Computed values

crystal	space group	case	theory	remark	result
Si(100)-(2×1) with two H atoms per dimer, one at each end	-	surface Si atom (bonded to H and 2 Si, and to C of the adsorbate; 0.1 Å above the adsorbate-free surface's top heavy atom) beside reacted COS (inserted into a surface Si-Si bond), coverage 0.85 per nm²	HSE06 ΔSCF on r²SCAN+rVV10 geometries	its lab check passed, but had no case like this; other products may be lower	Si 2p3/2 XPS peak position on a binding-energy scale zeroed at the adsorbate-free surface's vacuum level and calibrated with one measured line 104.41 eV; Si 2p3/2 relative binding energy (substrate line set to zero) 0.50 eV
bare monoclinic HfO2(001)	-	ordered monolayer of the carboxylic acid C13H26O2 (R-COOH → RCOO* + H*, R = dodecyl, H* on a surface anion)	BEEF-vdW on rev-vdW-DF2 geometries	this kind of calculation missed its lab check; at one density or more, includes a rearrangement of the surface	grafting density σ with the lower energy per molecule (tested at 2.53 and 3.79) 2.53 molecules/nm²
single Bi atom on Se-deficient freestanding monolayer InSe, one Se atom removed from the top surface	-	-	HSE06+rVV10 on r²SCAN+rVV10 geometries	the same calculation in r2SCAN+rVV10 missed its lab check	binding energy at the most stable site, relative to the free atom (positive = bound) 2.77 eV; energy of the lowest-energy site referenced to the adatom on the pristine sheet -2.44 eV
bare Ru(0001) surface	-	surface Ru atom (bonded to 9 Ru, and to I of the adsorbate; level with the adsorbate-free surface's top heavy atom; one of 3 alike) beside reacted HI (split into I (on Ru) and H (on Ru)), coverage 0.99 per nm²	r²SCAN on r²SCAN+rVV10 geometries	other products may be lower	ground-state q<sub>Bader</sub>(Ru) -0.01 e; atoms-in-molecules (AIM) charge on Ru with the core vacancy present and its charge counted -0.29 e
low-cristobalite SiO<sub>2</sub>(101) carrying 4.9 Si-H moieties per nm²	-	reaction Ru(tmm)(CO)3 → Ru(tmm)(CO)2* + CO (Ru(tmm)(CO)3 = tricarbonyl(trimethylenemethane)ruthenium), 1.63 nm² cell	ωB97M-V//r²SCAN+rVV10	r2SCAN+rVV10 missed its lab check on barriers; a higher saddle may lie on the way	E<sub>a</sub> from the adsorbed state 1.67 eV; TS energy relative to separated reactants 1.20 eV
reaction Ni(CH2CHCH2)2(g) + SiH3N(CH3)2(g) → NiSi(s) + 2 CH3CHCH2(g) + HN(CH3)2(g)	-	-	ωB97M-V with measured sublimation enthalpies and rev-vdW-DF2's formation energy of the solid	this method missed its lab check	298 K reaction enthalpy -3.12 eV
dihafnium silicide	I4/mcm, #140	-	r²SCAN + Boltzmann transport	this method missed its lab check	phonon-limited electrical resistivity along a at 373 K 42.4 micro-ohm cm; phonon-limited electrical resistivity along c at 373 K 17.2 micro-ohm cm; phonon-limited electrical resistivity at 373 K, averaged over directions 28.5 micro-ohm cm
amorphous oxide with a metal composition of In:Ga:Zn = 2:1:2	-	O atom (bonded to 2 In and 1 Zn; 3.95 Å from the defect) at an O vacancy holding two H (charge +2; as one H on metal and a hydroxyl; the missing O was bonded to 1 In, 1 Ga and 2 Zn; nearest metals Zn at 1.8 Å, Zn at 2.0 Å, Ga at 2.2 Å, In at 2.9 Å and Zn at 3.3 Å)	r2SCAN meta-GGA	not checked against measurements; a learned potential made the glass; without the cell's charged background, about 0.2 eV higher per unit of positive charge; with the core hole its sign may differ	initial-state contribution to the O 1s binding energy shift from the average over O atoms in the defect-free film -0.56 eV; ΔE<sub>B</sub>(O 1s, initial state) with respect to the same site in the defect-free cell 0.26 eV
the gas-phase reaction Rh(allyl)(chd) → Rh(allyl) + chd	-	chd: 1,3-cyclohexadiene	ωB97M-V//PBE0-D3(BJ) in PySCF	not checked against measurements	bond dissociation enthalpy (BDE) at 298 K 229.5 kJ mol⁻¹
4H-carborundum	-	point defect Zr<sub>Si</sub>, 4H polytype, quasi-cubic (k) Si site, neutral, 1e20 defects/cm³	PBEsol (partly with r²SCAN force constants) + T-matrix and Boltzmann transport	the same calculation in r2SCAN missed its lab check; from a small supercell, whose images affect the defect strongly	κ<sub>lat</sub> perpendicular to c at 300 K 164 W/m-K; lattice contribution to the thermal conductivity in the c direction at 300 K 141 W/m-K
H interstitial in an amorphous In-Ga mixed oxide (In:Ga = 1:2 by moles of metal)	-	180-atom sample no. 7	HISS + transition-state theory with r²SCAN prefactors	a learned potential made the glass; the activation energy is too high, to judge by measurements	log₁₀ D<sub>q</sub> (cm² s⁻¹), q = +1, at 100 °C -20.4; log₁₀ D<sub>q</sub> (cm² s⁻¹), q = +1, at 200 °C -16.5; log₁₀ D<sub>q</sub> (cm² s⁻¹), q = +1, at 300 °C -13.9; log₁₀ D<sub>q</sub> (cm² s⁻¹), q = +1, at 400 °C -12.1
gas-phase dissociative electron attachment e⁻ + SiH2(SiMe3) → SiH(SiMe3) + H⁻	-	-	B2GP-PLYP-D3(BJ)//ωB97X-D3(BJ)	not checked against measurements	0 K thermochemical threshold energy 2.62 eV
wurtzite BeO with Mg on 4.17% of the cation sites	-	stress-free, one quasi-random Be46Mg2O48 cell	r²SCAN+rVV10	not checked against measurements	ε<sub>11</sub>^S (static, ⊥ c) 6.82; ε<sub>∥</sub>(0) for E ∥ c at fixed strain 7.64; in-plane optical dielectric constant (perpendicular to c) 2.95; electronic dielectric constant along [0001] 3.00
aluminium nitride	P6<sub>3</sub>mc, #186	wurtzite structure, under a constant hydrostatic pressure of 4 GPa, in shear on (0001) along [1-100], other stresses relaxed, stress and strain counted from the hydrostatic state	DFT (PBEsol)	not checked against measurements	theoretical strength in shear τ<sub>th</sub> (first local maximum of the Cauchy stress) 18.2 GPa; engineering shear strain γ<sub>m</sub> corresponding to the stress maximum 28 %
Hf<sub>0.5</sub>Zr<sub>0.5</sub>O<sub>2</sub> with the monoclinic P21/c structure and 3.12% cationic substitution by Te	-	stress-free, one quasi-random Zr16Hf15TeO64 cell	r2SCAN meta-GGA	not checked against measurements	minimum pseudocubic lattice parameter 5.145 Å; intermediate pseudocubic lattice parameter 5.207 Å; largest pseudocubic lattice parameter 5.328 Å
SiCH₃ on the (111) surface of copper	-	-	rev-vdW-DF2	this method missed its lab check	reaction energy to form it from the gases CH<sub>4</sub>, SiH<sub>4</sub> and H<sub>2</sub> 0.04 eV
delta′-Ti2N	I41/amd	r2SCAN structure	DFT (PBEsol)	-	product of bulk resistivity and electron mean free path for current along a, with constant mean free path 16.1 ×10⁻¹⁶ Ω m²; (ρ₀λ)_c, constant mean free path 25.6 ×10⁻¹⁶ Ω m²; constant-mean-free-path ρλ (harmonic mean over the three principal axes) 18.4 ×10⁻¹⁶ Ω m²
bixbyite indium sesquioxide	-	point defect Ga<sub>In</sub>, S6-symmetric In site, charge +2, no free-carrier scattering, 1e20 defects/cm³	r²SCAN + T-matrix and Boltzmann transport	this method missed its lab check on dopants that give free carriers; rough, as an atom is too loosely held to be harmonic	average mass-only phonon-defect scattering rate at 0.5 THz 0.0024 ns⁻¹; average mass-only phonon-defect scattering rate at 1 THz 0.037 ns⁻¹; average mass-only phonon-defect scattering rate at 1.5 THz 0.19 ns⁻¹; average mass-only phonon-defect scattering rate at 2 THz 0.67 ns⁻¹; average mass-only phonon-defect scattering rate at 3 THz 7.4 ns⁻¹; average mass-only phonon-defect scattering rate at 4 THz 16 ns⁻¹
β-Si<sub>3</sub>N<sub>4</sub>(0001) with 6.0 surface NH<sub>2</sub> and 6.0 surface NH species per square nanometre	-	reaction N-H* + CoCp2 → N-Co(C5H5)* + CpH (first ligand exchange), 1.50 nm² cell	r²SCAN+rVV10	its electronic state is in doubt	new Co-N bond length in the product 1.84 Å
reaction MoCp2Cl2* + Zn* → MoCp2Cl* + ZnCl* on Mo(110)	-	-	harmonic transition-state theory on optB88-vdW//rev-vdW-DF2	the same calculation in rev-vdW-DF2 missed its lab check on barriers; the path may rise further; the barrier may be far too high, as the path may not begin at the reactant's lowest pose; only an estimate, as no saddle converged	log10 k<sub>fwd</sub> (s⁻¹ per site, unit coverages) at 200 °C -12.2; log10 k<sub>fwd</sub> (s⁻¹ per site, unit coverages) at 300 °C -7.7; log10 k<sub>fwd</sub> (s⁻¹ per site, unit coverages) at 400 °C -4.5; log10 of the reverse rate constant in s⁻¹ at 300 °C, per site at unit coverages -29.8
tetraboron carbide	Cm, #8	point defect Mo<sub>i</sub>	DD-RSH-CAM	a lower state may be missing; this method missed its lab check	maximum stable charge state 2 e
the reaction Ti(HI)(NH)* → Ti(NH)* + HI* on N/Ti-terminated TiN(100)	-	-	harmonic transition-state theory on optB88-vdW//rev-vdW-DF2	the same calculation in rev-vdW-DF2 missed its lab check on barriers	log10 of the forward rate constant in s⁻¹ at 200 °C 8.0; log10 of the forward rate constant in s⁻¹ at 300 °C 9.0; log10 of the forward rate constant in s⁻¹ at 400 °C 9.6; log10 of the reverse rate constant in s⁻¹ at 300 °C, per site at unit coverages 12.9
low-density amorphous InGaZnO<sub>4</sub> (4.75 g/cm³)	-	In atom (bonded to 5 O; 3.12 Å from the defect) at interstitial H (charge +1; as a hydroxyl; nearest metals Zn at 2.3 Å, Zn at 2.4 Å, In at 2.6 Å, Zn at 2.7 Å and Ga at 2.9 Å)	HSE06 on r²SCAN geometries	such values missed their lab check, which had only other elements; a learned potential made the glass	C_Q(¹¹⁵In) 356 MHz
one Cl atom replacing one O atom in amorphous In-Ga-Zn oxide (In:Ga:Zn atomic ratio 3:2:1)	-	at an O site originally bonded to Ga at 1.88 Å, Zn at 1.98 Å, In at 2.36 Å, In at 2.58 Å	HSE06 hybrid DFT	a learned potential made the glass; not checked against measurements; one site in one model	energy of reaction of ½Cl<sub>2</sub> with the oxygen vacancy of charge 0 to give a filled site of charge +1 (Fermi level at the bottom of the conduction band, negative if energetically favourable) -2.81 eV; energy of reaction of ½Cl<sub>2</sub> with the oxygen vacancy of charge +2 to give a filled site of charge +1 (Fermi level at the bottom of the conduction band, negative if energetically favourable) -2.80 eV